DFT results

formula & symmetry & case & method & remark & result \\
\hline
CH3CHCH(ads) on CoSi(100) with Co/Si termination & - & - & RPBE//rev-vdW-DF2 & the same calculation in rev-vdW-DF2 missed its lab check & reaction energy of formation from gaseous CH4 and gaseous H2 2.81 eV \\
bare Si0.5Ge0.5(001)-2×1 surface & - & reaction SiH3CH3(g) → SiH2CH3* + H* (dissociative adsorption) at the two atoms of one dimer (bare Si and bare Si), slab model with a 2.46 nm² lateral cell & transition-state theory on RPBE//r²SCAN+rVV10 & r2SCAN+rVV10 missed its lab check on barriers; one random arrangement of the alloy & base-10 logarithm of the per-site rate (s⁻¹, per free site) of barrier crossing from the gas at 1 Torr and 400 °C -1.3; base-10 logarithm of the per-site rate (s⁻¹, per free site) of barrier crossing from the gas at 1 Torr and 600 °C -0.5; base-10 logarithm of the per-site rate (s⁻¹, per free site) of barrier crossing from the gas at 1 Torr and 800 °C 0.1; base-10 logarithm of the per-site rate (s⁻¹, per free site) of barrier crossing from the gas at 1 Torr and 1000 °C 0.4 \\
the reaction SiClCH2CHCH2* → CH2CHCH2* + SiCl* on Si-terminated IrSi(011) (axes b < a < c) & - & - & r²SCAN+rVV10//rev-vdW-DF2 & not checked against measurements & ΔEr (each adsorbed species calculated separately) 0.30 eV \\
O2 interstitial in amorphous Ga-Zn oxide with a cation ratio of Ga:Zn = 1:5 & - & site adjoining a void, optimized at q = 0 to O2 of spin multiplicity 3, one O with no M–O bond, the other with a 2.38 Å bond to Zn, εF at the CBM, chemical potential set by O2 gas & DD-PBE0 & a learned potential made the glass; not checked against measurements, and a related check on crystals missed; without dispersion; one site in one model; includes a lasting rearrangement of the glass & formation energy in charge state -2 -2.28 eV \\
the gas-phase dissociative ionization e⁻ + 4-CF3C6H4NH2 → C7H5F3N (SMILES [NH]c1ccc(C(F)(F)F)cc1) + H⁺ + 2 e⁻ & - & parent molecule: 4-(trifluoromethyl)aniline & B2GP-PLYP-D3(BJ)//ωB97X-D3(BJ) & this method's mean absolute error is over its lab check's limit; spin-contaminated & minimum energy thermochemically required for the reaction at 0 K 17.68 eV \\
amorphous In-Ga-Zn-O (In:Ga:Zn = 5:1:6) & - & 90 O atoms, non-defective cell, melt-quench realization 4 & LAK on r²SCAN geometries & such values missed their lab check; a learned potential made the glass & overall mean magnitude of the ¹⁷O NMR quadrupolar coupling C_Q 2.86 MHz; ¹⁷O QCC C_Q (mean magnitude over the 23 oxygen atoms coordinated to 3 metal centers) 4.14 MHz; ¹⁷O QCC C_Q (mean magnitude over the 65 oxygen atoms coordinated to 4 metal centers) 2.45 MHz \\
amorphous In-Ga-Zn-O (In:Ga:Zn = 2:1:1) & - & O atom (neighbours Zn at 2.01 Å (which has 4 O), In at 2.17 Å (5 O), In at 2.19 Å (5 O), In at 2.42 Å (5 O); 2.49 Å from the defect) at an O vacancy holding two H (charge 0; as two H on metals; the missing O was bonded to 2 In and 2 Zn; nearest metals Zn at 2.0 Å, In at 2.1 Å, In at 2.2 Å, Zn at 2.5 Å and Zn at 3.4 Å) & HSE06 ΔSCF on r²SCAN geometries & not checked against measurements; a learned potential made the glass & ΔEB(O 1s) with respect to the pristine-film O average -0.23 eV \\
the reaction CHNH2* → CHNH* + H* on Al/Co-terminated CoAl(110) & - & - & RPBE//rev-vdW-DF2 & - & Ea from the adsorbed reactant 0.84 eV \\
ZrO2(001) (monoclinic, hydroxylated, bridging OH at 7.5 nm⁻²) & - & Hf atom (in Cl3Hf; bonded to 3 Cl, and to 3 O of the surface) of the adsorbed product of the step O-H* + HfCl4 → O-HfCl3* + HCl, 0.93 nm⁻² coverage & r²SCAN+rVV10 & the product may have lower forms & smallest bond length d(Hf–Cl) 2.39 Å; d_max(Hf–Cl) 2.43 Å; shortest Hf–O bond length to the surface 2.09 Å; distance from Hf to the farthest surface O atom bonded to it 2.14 Å; height above the topmost non-hydrogen atom of the adsorbate-free surface 1.1 Å \\
Se-doped InAs (F-43m, 5.6×10²⁰ cm⁻³, 3.12% of As sites substituted) & - & neutral dopants in a periodic supercell, undoped r2SCAN+rVV10 lattice parameters & r²SCAN & the same calculation in HSE06 missed its lab check & relative change in optical effective mass due to spin-orbit coupling for the undoped host with rigid bands at the same electron density 0.0 % \\
HfSb2 & #58 & crystal structure from r2SCAN, cell edges c, a, b in order of increasing length & HSE06 + Boltzmann transport with a constant mean free path & not checked against measurements & transverse orbital magnetoresistance ratio averaged over three axes for field times mean free path of 100 T nm 4.0 %; transverse orbital magnetoresistance ratio averaged over three axes for field times mean free path of 1000 T nm 130 %; longitudinal orbital magnetoresistance Δρ/ρ at Bℓ = 100 T nm, averaged over three axes 1.2 %; longitudinal orbital magnetoresistance Δρ/ρ at Bℓ = 1000 T nm, averaged over three axes 13 % \\
the reaction SiBrI2* → SiBrI* + I* on Si-terminated tetragonal WSi2(112) & - & - & harmonic transition-state theory on optB88-vdW//rev-vdW-DF2 & the same calculation in rev-vdW-DF2 missed its lab check on barriers & lg(k_fwd/s⁻¹) at 200 °C 12.1; lg(k_fwd/s⁻¹) at 300 °C 12.1; lg(k_fwd/s⁻¹) at 400 °C 12.1; log10 of the backward rate constant in site⁻¹ s⁻¹ at 300 °C and unit coverages 7.2 \\